{"compound": "ordered Mg0.25Zn0.75Se", "space_group": "P-43m", "method": "PET-OMAD-S (machine-learned potential)", "volume [Å³ per atom]": 23.3}
{"compound": "WMo3SeTe7", "space_group": "P3m1", "system": "As substituting for Te (site 5 of 7), 1 in 28", "method": "r²SCAN+rVV10", "substitution energy [eV]": 0.68}
{"compound": "Au1 Ni1 Sn2 (11-20)", "space_group": "P-3m1", "system": "8.4 Å film", "method": "DFT-PBE", "surface energy [J/m²]": 0.86}
{"compound": "Pt1 S1 Se3 Ti1", "space_group": "P3m1", "method": "GFN1-xTB (tight binding)", "remark": "doubtful: it relaxed to a cell whose proportions differ from the given one's by over 8%", "density of states within about 0.4 eV of the Fermi level [states/eV per atom]": 0.903}
{"compound": "monoclinic lithium metaborate (010)", "system": "10.9 Å film", "method": "DFT-r2SCAN", "mean distance to the nearest neighbour [Å]": 1.486, "distance between the film's outermost nuclei [Å]": 8.959, "shortest distance between two atoms [Å]": 1.314}
{"compound": "Cs1 H6 K1 Mn1 (110)", "space_group": "F-43m", "system": "12.0 Å film", "method": "DFT-PBEsol", "ionization energy [eV]": 5.01}
{"compound": "anti-CdI2-type dititanium oxide (10-10)", "system": "10.3 Å film", "method": "DFT-PBE", "density of states within about 0.2 eV of the Fermi level [states/eV per atom]": 1.244}
{"compound": "Cd2Zn8Te3S3Se4", "space_group": "Pm", "method": "DFT (LDA)", "mean distance from S to its 4 nearest neighbours [Å]": 2.386, "mean distance from Te to its 4 nearest neighbours [Å]": 2.626}
{"compound": "As2 Ba1 Mn1 Nb1 (100)", "space_group": "I-4m2", "system": "8.0 Å film", "method": "DFT-PBE", "magnetic moment [μB per atom]": 0.36}
{"compound": "ordered MgS0.5Se0.5", "space_group": "P3m1", "method": "DFT-HSE06", "calculated band gap [eV]": 3.66}
{"compound": "VS2", "space_group": "P63/mmc", "method": "PBE+D3(BJ)", "magnetic moment [μB per atom]": 0.25}
{"compound": "Cl3 Cs1 Li2 (110)", "space_group": "Cmcm", "system": "7.3 Å film", "method": "MS2", "electron affinity [eV]": 1.10}